DFT results

We ran LAK on r²SCAN geometries on Nb-substituted R3m InGaZnO4 (Ga-site fraction 6.25%, dopant density 7.7×10²⁰ cm⁻³) (host crystal with unmixed Ga and Zn layers at its undoped r2SCAN lattice constants, regularly spaced neutral dopants on sites with mirror symmetry only, without spin-orbit effects) (remark: not checked against measurements; another form is close in energy, and other methods may prefer it) and found that its E_F relative to the CB edge (undoped host, rigid bands, equal number of added electrons) is 0.971 eV and its Fermi-level DOS of the undoped crystal in the rigid-band approximation (RBA) at the same electron density n is 1.5e+21 per eV per cm³. We ran PBEsol (partly with r²SCAN force constants) + T-matrix and Boltzmann transport on interstitial Cu (Cu_i) in Si (defect charge +1, concentration 1e20 cm⁻³, carrier-phonon scattering not included) (remark: the same calculation in r2SCAN missed its lab check on dopants that give free carriers) and found that its 200 K lattice thermal conductivity is 94.3 W/m-K, its 400 K lattice thermal conductivity is 51.6 W/m-K and its 600 K lattice thermal conductivity is 36.0 W/m-K. When the ligand transfer F* + Si(CH3)4 → CH3* + SiF(CH3)3, which hands CH3 to a top Hf atom (originally bonded to 5 F and 3 O) on fluorinated monoclinic HfO2(-111), with 18.3 F per nm² (1.31 nm² cell) is calculated with ωB97M-V//r²SCAN+rVV10 (remark: not checked against measurements; other bonds change too; the starting site has a lower form; the surface is metastable, as it has a lower form), the ΔE_rxn (separated reactants → adsorbed products, before desorption) is 0.12 eV. When 2H-WS2 (P63/mmc) with V on 2% of the W sites (3.7×10²⁰ cm⁻³) (bulk layered crystal, periodic array of neutral dopants, at the undoped r2SCAN+rVV10 lattice, no spin-orbit coupling) is calculated with LAK on r²SCAN+rVV10 geometries (remark: the same calculation in HSE06 missed its lab check), the optical m* for p-type carriers is 0.711 m_e and the bare plasma energy is 0.845 eV.